{"compound": "anatase TiO2", "system": "Co_{Ti} defect, M_tot = 1 μ_B at q = 0, M_tot = 2 μ_B at q = -1, metastable state at q = -1", "method": "DFT-r2SCAN", "remark": "the same atoms are lower as another defect; a lower electronic state was found; such barriers missed their lab check, and real ones can be far lower", "classical electron capture barrier at charge 0 from the configuration coordinate diagram [eV]": 0.04, "Marcus activation energy for electron capture by the defect in charge state 0 [eV]": 0.04}